crystal; space group; theory; magnetic moment [μB/atom]
Na3SbCo2O6; C2/m; r2SCAN+rVV10; 0.5